{"compound": "monoclinic Na2Li2ZrO4", "space_group": "C2/m", "method": "mBEEF", "remark": "doubtful: it includes the strain energy of another functional's geometry", "energy of formation [eV per atom]": -2.58}
{"compound": "ZnHg4Se2Te3", "space_group": "I-4m2", "method": "DFT-LDA", "energy of formation [eV per atom]": -0.16}
{"compound": "tetragonal Pd6FeCoAg4", "space_group": "I4/mmm", "method": "hybrid DFT (HSE06)", "remark": "not the ground state", "energy of formation [eV per atom]": -0.24}
{"compound": "Al2Ga2P2AsSb", "space_group": "Pmm2", "method": "SCAN", "energy of formation [eV per atom]": -0.42}
{"compound": "orthorhombic Ba2SrMgS4", "space_group": "Cmmm", "method": "DFT (r2SCAN)", "energy of formation [eV per atom]": -2.07}
{"compound": "CdGa4P4S", "space_group": "R3m", "method": "DFT (PBEsol)", "energy of formation [eV per atom]": -0.44}
{"compound": "CsMgBiBr6", "space_group": "P312", "method": "DFT-LDA", "energy of formation [eV per atom]": -1.52}
{"compound": "orthorhombic InGa2Sb3", "space_group": "C222", "method": "DFT (r2SCAN)", "energy of formation [eV per atom]": -0.22}
{"compound": "orthorhombic Zr3Al", "space_group": "Pmmn", "method": "PET-MAD-S 1.6 (machine-learned potential)", "energy of formation [eV per atom]": -0.26}
{"compound": "orthorhombic IrRhAl2", "space_group": "Cmme", "method": "BEEF-vdW", "energy of formation [eV per atom]": -0.74}
{"compound": "hexagonal SrPdCd4", "space_group": "P-6m2", "method": "r2SCAN+SOC", "energy of formation [eV per atom]": -0.36}
{"compound": "monoclinic In5Al3As8", "space_group": "Cm", "method": "MACE-MPA-0 (machine-learned potential)", "energy of formation [eV per atom]": -0.32}
{"compound": "tetragonal CoIr2NiSi2", "space_group": "I-4", "method": "DFT (PBEsol)", "energy of formation [eV per atom]": -0.41}
{"compound": "cubic ScZrRuCo", "space_group": "F-43m", "method": "r2SCAN+rVV10", "remark": "doubtful: a missing or small moment may come from starting with too little spin, or none", "energy of formation [eV per atom]": -0.49}
{"compound": "KNaRb2Se2", "space_group": "P4mm", "method": "hybrid DFT (HSE06)", "energy of formation [eV per atom]": -0.99}
{"compound": "rhombohedral Bi2S2Se", "space_group": "R3m", "method": "r2SCAN+D3(BJ)", "energy of formation [eV per atom]": -0.47}
{"compound": "trigonal SrLaAg2Ga2", "space_group": "P-3m1", "method": "hybrid DFT (HSE06)", "energy of formation [eV per atom]": -0.44}
{"compound": "PtAu", "space_group": "P4/nmm", "method": "RPA@r2SCAN", "energy of formation [eV per atom]": 0.02}
{"compound": "monoclinic RbAsS2", "space_group": "Cc", "method": "DFT-LDA", "energy of formation [eV per atom]": -0.70}
{"compound": "monoclinic Zr2VCN", "space_group": "C2", "method": "DFT (r2SCAN)", "energy of formation [eV per atom]": -1.01}
{"compound": "orthorhombic Ga5As2Sb3", "space_group": "Imm2", "method": "DFT (PBEsol)", "energy of formation [eV per atom]": -0.18}
{"compound": "monoclinic GaSc3N4", "space_group": "C2/m", "method": "MACE-MPA-0 (machine-learned potential)", "energy of formation [eV per atom]": -1.45}
{"compound": "SrPb4Se4S", "space_group": "Immm", "method": "GAM", "energy of formation [eV per atom]": -0.71}
{"compound": "Hf2MoN", "space_group": "Immm", "method": "DFT-LDA", "energy of formation [eV per atom]": -0.96}
{"compound": "monoclinic Ti3Zn2CuGa6", "space_group": "C2/m", "method": "hybrid DFT (HSE06)", "energy of formation [eV per atom]": -0.42}
{"compound": "tetragonal In3WTe2", "space_group": "I4/mmm", "method": "DFT-LDA", "remark": "doubtful: it includes the strain energy of another functional's geometry", "energy of formation [eV per atom]": 0.48}
{"compound": "LuZrTi2P2", "space_group": "I4mm", "method": "hybrid DFT (HSE06)", "energy of formation [eV per atom]": -1.24}
{"compound": "orthorhombic MgCaZn3O5", "space_group": "Imm2", "method": "rVV10", "energy of formation [eV per atom]": -2.10}
{"compound": "rhombohedral Y2CBr2", "space_group": "R-3m", "method": "HSE06+D3(BJ)", "energy of formation [eV per atom]": -1.68}
{"compound": "SnCdS2", "space_group": "Pmmm", "method": "rVV10", "energy of formation [eV per atom]": -0.60}
{"compound": "YNaSTe", "space_group": "Cmmm", "method": "DFT (PBEsol)", "energy of formation [eV per atom]": -1.52}
{"compound": "tetragonal YRu2SiP", "space_group": "I4mm", "method": "hybrid DFT (HSE06)", "energy of formation [eV per atom]": -1.24}